Calculated properties

vdW-DF2 gives phenol adsorbed on bare TiN(100) (molecular adsorption, coverage 0.86 nm⁻²) (remark: the same calculation in r2SCAN+rVV10 missed its lab check) an adsorption energy (negative if bound) of -0.78 eV.
LAK predicts that Ag2SrGe2 (I4/mmm) (after r2SCAN structural relaxation) has a ballistic conductance per area (across the (001) plane) of 0.519 ×10¹⁵ S/m², a ballistic conductance per area (across the (100) plane) of 0.423 ×10¹⁵ S/m², a ballistic conductance per area (across the (110) plane) of 0.429 ×10¹⁵ S/m², a ballistic conductance per area (across the (101) plane) of 0.440 ×10¹⁵ S/m² and a ballistic conductance per area (across the (111) plane) of 0.433 ×10¹⁵ S/m².
PW6B95-D3(BJ)//ωB97X-D3(BJ) gives the reaction of MoI4 with SiH4 to form Mo(SiH3)I3 and HI in the gas phase (remark: not checked against measurements) a reaction enthalpy at 298 K of 105.5 kJ/mol.
rev-vdW-DF2//r2SCAN+rVV10 predicts that the reaction Mo(NtBu)2(NMe2)2 → Mo(NtBu)(NMe2)2* + NtBu* (Mo(NtBu)2(NMe2)2 = bis(tert-butylimido)bis(dimethylamido)molybdenum) at a full inhibitor layer of acetic acid (bound by AcOH → C2H3O2* + ½ H2; 7.4 per nm²) on bare (110) face of tungsten (1.48 nm² supercell) (remark: not checked against measurements; a surface atom is drawn up, over an unknown barrier; from a constrained structure, not a true saddle) has a transition-state energy (relative to the separated reactants) of 7.80 eV, an activation barrier (from the adsorbed state) of 8.36 eV and a shift of the transition-state energy by the inhibitor (inhibited less uninhibited surface, each at its best site) of 12.25 eV.
HSE06 gives a germanium atom occupying a nitrogen lattice site in beta-Si3N4 (P63/m) (N site with Si coordination number 3 and average bond distance 1.73 Å, supercell moment 0 μB for charge +1, 1 μB for charge 0) (remark: one charge is never the lowest (negative U); such barriers missed their lab check, and real ones can be far lower) a Marcus capture barrier (electron capture at charge +1) of 0.26 eV.
rev-vdW-DF2//r2SCAN+rVV10 gives the reaction Ru(dmbd)(CO)3 → Ru(dmbd)(CO)2* + CO* (Ru(dmbd)(CO)3 = tricarbonyl(2,3-dimethylbutadiene)ruthenium) at a full inhibitor layer of acetylacetone (enol) (bound by Hacac → C5H7O2* + ½ H2; 2.5 per nm²) on bare (0001) face of ruthenium (1.57 nm² supercell) (remark: not checked against measurements; the inhibitors move aside, over an unknown barrier) a reaction energy (from the separated reactants to the adsorbed products) of -0.95 eV.
LAK with a full core hole on r2SCAN geometries gives an O atom (of a hydroxyl; neighbours In at 2.19 Å (which has 6 O), In at 2.20 Å (5 O), In at 2.29 Å (5 O); H at 0.997 Å; 1.0 Å from the defect) at interstitial H (charge +1; as a hydroxyl; nearest metals In at 2.5 Å, In at 2.7 Å, In at 2.7 Å, Zn at 2.7 Å and Ga at 2.7 Å) in a-InGaZnO4 obtained at a quenching rate of 3 K ps⁻¹ (remark: such values missed their lab check; a learned potential made the glass) a shift of the onset of the O K-edge absorption (relative to the same atom without the defect) of 2.26 eV and a shift of the centroid of the O K-edge absorption (relative to the same atom without the defect) of 0.93 eV.
r2SCAN+rVV10 gives one CH4 molecule in phosphosilicate glass with one P to eight Si (modelled as Si32P4O74) (at one cell's bottleneck, centred 2.82 Å from the nearest atom of the undisturbed glass, closest contact H to O 2.44 Å, at the transition state) (remark: the glass is a bond-switching model; bonds of the glass change; the gas only turns or shifts at the saddle; counted from a lower form of the glass; one of the path's saddles is unconfirmed, so the barrier may be too low) a harmonic wavenumber of the guest with the glass held still (13th highest mode) of 250 cm-1 and a harmonic wavenumber of the guest with the glass held still (14th highest mode) of 200 cm-1.